Within r2SCAN, HfZrTi2Ge2Si6 (C2) is found to have an average distance from Hf to its 10 nearest neighbors of 2.773 Å and an average distance from Zr to its 10 nearest neighbors of 2.787 Å.